First-principles data

Ca2Pt6B [Fm-3m] by r2SCAN -> absorption of a small sphere in water (400 to 700 nm) 14 μm²/μm³, absorption of a small sphere in water (700 to 1350 nm) 3.5 μm²/μm³
CaCoZn2Ga [P4/mmm] by r2SCAN -> absorption of a small sphere in water (400 to 700 nm) 12 μm²/μm³, absorption of a small sphere in water (700 to 1350 nm) 3.4 μm²/μm³
Hf2Pd [Fd-3m, #227] by r2SCAN -> absorption of a small sphere in water (400 to 700 nm) 14 μm²/μm³, absorption of a small sphere in water (700 to 1350 nm) 5.7 μm²/μm³
La2P2Y [P4/mbm, #127] by r2SCAN+rVV10 -> absorption of a small sphere in water (400 to 700 nm) 11 μm²/μm³, absorption of a small sphere in water (700 to 1350 nm) 11 μm²/μm³
InLa2Ni [P4/mmm, #123] by r2SCAN -> absorption of a small sphere in water (400 to 700 nm) 17 μm²/μm³, absorption of a small sphere in water (700 to 1350 nm) 5.2 μm²/μm³
Ca4Ga3Ni [Pmm2, #25] by r2SCAN -> absorption of a small sphere in water (400 to 700 nm) 29 μm²/μm³, absorption of a small sphere in water (700 to 1350 nm) 6.5 μm²/μm³
Ca3Cu2Mg [C2/m, #12] by r2SCAN -> absorption of a small sphere in water (400 to 700 nm) 48 μm²/μm³, absorption of a small sphere in water (700 to 1350 nm) 5.3 μm²/μm³
Ga7NiSr2 [P-4m2, #115] by r2SCAN -> absorption of a small sphere in water (400 to 700 nm) 14 μm²/μm³, absorption of a small sphere in water (700 to 1350 nm) 6.0 μm²/μm³